| Compound | System | Theory | Remark | Shortest distance from the molecule's Mo to the surface's Si [Å] | Shortest distance from the molecule's N to the surface's Ti [Å] | Shortest distance from the molecule's N to the surface's Si [Å] | Elongation of the molecule's most stretched Mo-N bond on adsorption [%] | Net Bader charge of the adsorbed molecule [e] |
|---|---|---|---|---|---|---|---|---|
| bare (001) face of TiSi₂ in the C54 structure (Strukturbericht notation) | bis(tert-butylimido)bis(dimethylamido)molybdenum adsorbed, supercell area of 1.57 nm² | r2SCAN+rVV10 | includes a rearrangement of the surface; the adsorbed molecule has a nearly broken bond; the slab has a lower form | 2.40 | 1.96 | 1.93 | 25 | -2.15 |